Task: estimate the transition-state theory on r²SCAN+rVV10 result for Mo(C6H6)2 adsorbed on a full inhibitor layer of bis(dimethylamino)dimethylsilane (bound by SiMe2(NMe2)2 → SiC4H12N* + C2H6N*; 1.1 per nm²) on bare TiN(100) (1.78 nm² cell) (remark: not checked against measurements; a structure isn't fully relaxed; its electronic state is in doubt; with estimated vibrations).
Answer: Arrhenius E$_{a}$ for molecular desorption at 250 °C 0.59 eV, log10 of the prefactor of molecular desorption in s⁻¹ at 250 °C 16.4, 150 °C rate constant for desorption as the intact molecule, as log10(k/s⁻¹) 9.4, 250 °C rate constant for desorption as the intact molecule, as log10(k/s⁻¹) 10.7 and 350 °C rate constant for desorption as the intact molecule, as log10(k/s⁻¹) 11.6

Task: estimate the transition-state theory on rev-vdW-DF2//r²SCAN+rVV10 result for MoOCl4 adsorbed on a-SiO$_{2}$ slab with 4.1 surface OH per nm² (1.45 nm² cell) (remark: not checked against measurements; one patch of a glass that a learned potential made; the slab has a lower form).
Answer: Arrhenius E$_{a}$ for molecular desorption at 250 °C 0.68 eV, 150 °C rate constant for desorption as the intact molecule, as log10(k/s⁻¹) 9.3, 250 °C rate constant for desorption as the intact molecule, as log10(k/s⁻¹) 10.9, 350 °C rate constant for desorption as the intact molecule, as log10(k/s⁻¹) 11.9 and 450 °C rate constant for desorption as the intact molecule, as log10(k/s⁻¹) 12.7